Calculations on Bi2Se2IBr [Pmn21, No. 31] with rev-vdW-DF2 (remark: doubtful: the cell and its end members may not have kept one structure) yield an energy relative to the composition-weighted average of BiSeI and BiSeBr in their Pnma forms of 3.180 meV per atom.